Computed values

Within r2SCAN meta-GGA, CoPtNi [P3m1] (+3% biaxial strain in the (11-20) plane) is found to have a density of electronic states g(E) within roughly 0.2 eV on either side of the Fermi level of 1.025 states/eV per atom, a mean Fermi velocity ⟨vF⟩ of 3.655 10⁵ m/s, a spin polarisation near the Fermi level of -69.33 % and a maximum local spin moment of 2.055 μ_B.
Within r2SCAN meta-GGA, MnFe5In4 [P4/mmm] is found to have a density of electronic states g(E) within roughly 0.2 eV on either side of the Fermi level of 0.852 states/eV per atom, a spin polarisation near the Fermi level of -33.18 % and a maximum local spin moment of 2.558 μ_B.